DFT results

DFT-PBEsol predicts that SrNi2Cu3 (P6/mmm, hexagonal) (on the lattice of SrNi2Zn3) has an average DOS within approximately ±0.2 eV of the Fermi level of 0.710 states/eV per atom, a maximum spin magnetic moment on a single atom of 0.000 μ_B, a free-carrier plasma energy averaged over all directions of 4.059 eV, an ωp (basal plane) of 3.981 eV, a Drude plasma energy ħω_p along the c axis of 4.209 eV and a bulk resistivity × MFP, directional mean of 14.05 10⁻¹⁶ Ω m².
LAK gives Ba4Ge3O10 (I4/mmm, tetragonal) a theoretical lowest direct band-gap energy E_dir of 1.530 eV.
DFT-r2SCAN predicts that LuNa2GaS4 (I-4, tetragonal) (remark: without LO-TO splitting) has a top zone-centre optical mode of 355 1/cm.
r2SCAN+D4 gives Al2S2Se (I41md) (remark: doubtful: it includes the strain energy of another functional's geometry) a formation enthalpy of -1.2 eV/atom.
PET-OMat-S (machine-learned potential) gives Ru2AlSi (Fm-3m) (+1% uniaxial strain along [110], other dimensions held) a ΔE vs. the undeformed cell of 1.451 meV atom⁻¹ and a uniaxial stress (+ tensile, − compressive) of 3.562 GPa.
DFT-PBEsol gives Ag3VS2Te2 (Cmm2, orthorhombic) a B0 of 28 GPa.
DFT-HSE06 predicts that WRu2Ni (P4/mmm, tetragonal) has an average DOS within approximately ±0.2 eV of the Fermi level of 0.336 states/eV per atom, an average Fermi velocity of 7.153 10⁵ m/s, an isotropic shear modulus μ (Hill approximation) of 175.8 GPa, a polycrystalline Young's modulus (Hill) of 447.0 GPa, a C11 of 516.9 GPa and a C12 of 179.1 GPa.
DFT-HSE06 gives ZrCo2P2 (I4/mmm, tetragonal) a formation enthalpy of -0.9 eV/atom.
DFT-HSE06 gives CaRuN (P42/mmc, tetragonal) a volume per atom of 16 Å^3/atom.
DFT-r2SCAN gives TiNi2P2 (I4/mmm, tetragonal) a volume per atom of 12 Å^3/atom.
DFT-HSE06 gives V3Al (P4/mmm, tetragonal) (-1.6% biaxial strain in the (100) plane) a volume per atom of 13 Å^3/atom.
r2SCAN+D3(BJ) predicts that Y2ScInN4 (P4/mmm, tetragonal) has a volume per atom of 13 Å^3/atom.
WC predicts that Mg4PdAl (I422, tetragonal) has an average DOS within approximately ±0.2 eV of the Fermi level of 0.322 states/eV per atom.
DFT-HSE06 predicts that quaternary Heusler MnCoNiSn (F-43m, cubic) (-0.5% biaxial strain in the (001) plane) has a theoretical E_gap of 0.0 eV.
sX-LDA gives SrC2-II (C2/c, monoclinic) a theoretical E_gap of 3.0 eV.
DFT-r2SCAN predicts that Fr2Na3ICl4 (Cm, monoclinic) has a B0 of 15 GPa.